Calculated properties

Cl1 F3 Sn1 [I4$_1$/a] by r2SCAN -> density 3.04 g/cm³, energy above competing phases 43 meV/atom, cohesive energy 3.67 eV/atom